Formula, Space group, System, Method, Remark, Result
Pb2HgS2Cl2, #12, -, SevenNet-l3i5 (machine-learned potential), -, atomic volume 32 A^3/atom
Ti4PtNiAl6, #44, (001)-plane biaxial strain: +0.5%, HSE06, -, theoretical energy band gap 0.0 eV
GaAlBAs3, #8, -, M06-SX, -, theoretical energy band gap 1.4 eV
BaGe3O4, P-62c, -, GW (G0W0@HSE06), -, theoretical energy band gap 3.7 eV
InAl3Sb2As2, #160, -, HSE06, -, theoretical energy band gap 0.4 eV
NTe, #63, starting from the Cmcm structure, r²SCAN+rVV10, doubtful: two programs disagree under rev-vdW-DF2, cell parameter along the c axis 4.217 angstrom; mean nearest-neighbor separation 1.980 angstrom; min. NN distance for Te 1.980 angstrom
Ba2PtFeZn6, Fm-3m, at 4 GPa, LDA, -, electronic DOS in a window of about ±0.2 eV centered on the Fermi energy 0.498 states/eV per atom
Pb2Sn2AsSb3, C2/m, -, LDA, doubtful: it includes the strain energy of another functional's geometry, enthalpy of formation 0.0 eV per atom
TlSbF6, R-3m, started as C2/m, HSE06, -, atomic volume 18 A^3/atom
Fe2Co, #164, (0001)-plane biaxial strain: +2.4%, PBEsol, -, M_orb for the most magnetic atomic species 0.057 μB; strain energy 16.15 meV/atom; mean in-plane normal stress in the tension-positive convention 9.739 GPa
Pb3Se4, #12, -, PET-OMAD-S (machine-learned potential), -, atomic volume 30 A^3/atom
Ta6Al7, #166, "-3% [11-20] uniaxial strain, lateral dimensions fixed", LDA, -, electronic DOS in a window of about ±0.4 eV centered on the Fermi energy 0.576 states/eV per atom